Crystal	System	Functional	Remark	Breaking Ir-C bond distance at the TS [Å]	Magnitude of the imaginary vibrational wavenumber at the saddle point, slab kept rigid [cm-1]	Total net Bader charge of the adsorbed species in the TS geometry [e]	Zero-point energy contribution to the forward activation barrier [eV]
reaction IrCp(CO)2* → IrCp(CO)* + CO* on Ir(211)	-	rev-vdW-DF2	it probably has a faster way to split	2.40	193	-0.31	-0.03
surface reaction Ir(CO)₂(a) → Ir(CO)(a) + CO(a) over Si-terminated IrSi(011) (axes b < a < c)	-	rev-vdW-DF2	the barrier may be too low, as DFT didn't follow the whole path	3.02	25	-0.78	-0.02
reaction Ir(EtCp)(cod)* → Ir(cod)* + (EtCp)* on Al/Ir-terminated IrAl(110)	cod: 1,5-cyclooctadiene	rev-vdW-DF2	the saddle is mainly another motion than the bond's breaking	2.29	62	-0.01	-0.04